| crystal | symmetry | functional | remark | energy of mixing from Cu2HgSiSe4 and Au2HgSiSe4 in the I-42m structure [meV/atom] |
|---|---|---|---|---|
| Au1 Cu1 Hg1 Se4 Si1 | I-4 | DFT (PBEsol) | doubtful: the cell and its end members may not have kept one structure | -1.120 |